DFT results

- OH-terminated α-cristobalite SiO2(101) bearing 4.9 single Si–OH groups per square nanometer, surface O atom (bonded to Si, and to W of the adsorbate; 0.1 Å above the adsorbate-free surface's top heavy atom) beside the adsorbed product of the step O-WF5* + H2O → O-WF4(OH)* + HF (earlier: WF6 binds at O-H and loses F as HF), at a coverage of 0.61/nm²: HSE06 ΔSCF on r2SCAN+rVV10 geometries (remark: its lab check passed, but had no case like this; the product may have lower forms) O 1s binding energy (referenced to the vacuum level of the adsorbate-free surface, calibrated to one measured line) 537.96 eV, XPS chemical shift of O 1s from the substrate component 0.01 eV